- F1 O1 Ti1 [P4$_{1}$2$_{1}$2, no. 92]: r2SCAN meta-GGA V/N 11.5 A^3/atom
- Mg6SeS2Te3 [P31m]: r2SCAN meta-GGA (remark: doubtful) hole effective mass (harmonic mean over directions) 0.515 m_0
- CaInAlSe4 [I-4], +2% biaxial strain in the (100) plane, other dimensions held: GLLB-SC calculated electronic band gap 4.11 eV
- zinc indium selenide (Zn$_{3}$In$_{2}$Se$_{6}$) [R3, no. 146], uniaxial strain ε = +1.5% along [11$\bar{2}$0]: HSE06 hybrid DFT calculated minimum direct energy gap 1.885 eV, hole effective mass (harmonic mean over directions) 0.408 m_0, total energy per atom referenced to zero strain 0.972 meV/atom, longitudinal stress in uniaxial tension (+) or compression (−) 0.836 GPa
- Co-Ni-Cu-Al compound CoNiCu$_{4}$Al$_{4}$ [Cm, no. 8], uniaxial strain ε = -1% along [001]: r2SCAN meta-GGA V/N 12.9 A^3/atom
- As6 Ga4 In3 Sb1 [Cm, no. 8], -1% (001) biaxial strain: PET-OMat-S (machine-learned potential) V/N 26.7 A^3/atom
- vanadium gallium carbide (V$_{6}$Ga$_{2}$C) [I4/mmm, no. 139]: BLYP (remark: doubtful: it includes the strain energy of another functional's geometry) formation energy from the elements -0.20 eV/atom
- Ge1 Mg1 O6 Sc2 [R3, no. 146], with the lattice vectors of MgSc$_{2}$HfO$_{6}$: DFT (PBEsol) calculated electronic band gap 3.71 eV
- Lu2Cu2S5 [P42/m], on the lattice of La2Cu2S5: DFT (PBEsol) mean NN distance 2.461 Å, ⟨d$_{NN}$⟩ (Lu site, 8-fold coordination) 2.939 Å
- CsMg3CdP3 [Pmm2]: DFT (PBEsol) V/N 24.7 A^3/atom
- NpAl3 [Pm-3m], +4.5% uniaxial strain along [110], other dimensions held: HSE06 hybrid DFT (remark: not the ground state; doubtful) frequency of the lowest Γ-point optical mode (negative values denote imaginary frequencies) 143.1 cm⁻¹
- Ti-Sn compound TiSn [I4/mmm, no. 139]: PBEsol+DMFT maximum long-time d-shell magnetic moment in the paramagnetic phase 0.270 Bohr magnetons, instantaneous d-shell moment (maximum over sites) 1.681 Bohr magnetons, mass enhancement m*/m 1.255
- GeSe [P63/mmc], at 0.5 GPa: MS2 mean density of states in a window of roughly ±0.2 eV centred on E$_{F}$ 0.141 states/eV per atom
- Ta-Ni compound Ta$_{3}$Ni$_{2}$ [I4/mmm, no. 139]: DFT (PBEsol) mean density of states in a window of roughly ±0.2 eV centred on E$_{F}$ 0.755 states/eV per atom, G$_{VRH}$ 62.94 GPa, Young's modulus (Voigt–Reuss–Hill average) 172.5 GPa, elastic stiffness constant C$_{11}$ 264.6 GPa, elastic stiffness constant C$_{12}$ 229.8 GPa, elastic stiffness constant C$_{13}$ 179.1 GPa
- Fe-Ir compound Fe$_{3}$Ir$_{13}$ [Amm2, no. 38]: DFT (PBEsol) V/N 13.5 A^3/atom
- Be3 Pb3 S2 Se4 [Cm, no. 8], uniaxial strain ε = +0.75% along [010]: r2SCAN meta-GGA hole effective mass (harmonic mean over directions) 0.620 m_0, median energy of optical transitions 4.829 eV, total energy per atom referenced to zero strain 0.266 meV/atom, longitudinal stress in uniaxial tension (+) or compression (−) 0.484 GPa
- rubidium aluminum bismuth hydride (RbAlBiH) [P3m1, no. 156]: MS2 V/N 28.2 A^3/atom
- Zr-Au compound ZrAu$_{4}$ [I4/m, no. 87], +2% (001) biaxial strain: DFT-LDA mean density of states in a window of roughly ±0.2 eV centred on E$_{F}$ 0.361 states/eV per atom
- Al3 As1 N2 [R32, no. 155]: r2SCAN+rVV10 formation energy from the elements -0.71 eV/atom
- Ruddlesden-Popper Ba$_{2}$ZrO$_{4}$: DFT (PBEsol) formation energy from the elements -3.19 eV/atom
- Cd4 S3 Te1 [C2/m, no. 12]: PET-OMat-S (machine-learned potential) frequency of the lowest Γ-point optical mode (negative values denote imaginary frequencies) -36.32 cm⁻¹
- lithium neptunium sulfide (Li$_{3}$NpS$_{4}$) [Fmmm, no. 69]: DFT (PBEsol) bulk modulus K 50 GPa
- Al3 Bi3 In3 P2 Sb1 [Pmm2, no. 25]: MS2 (remark: doubtful: it includes the strain energy of another functional's geometry) formation energy from the elements -0.07 eV/atom
- B2 In2 P3 Sb1 [R3m, no. 160]: r2SCAN meta-GGA theoretical density 4.798 g/cm³, mean NN distance 2.185 Å, length of lattice vector a 3.818 Å, lattice constant c 38.32 Å, first-shell ⟨d⟩ at the In site 2.466 Å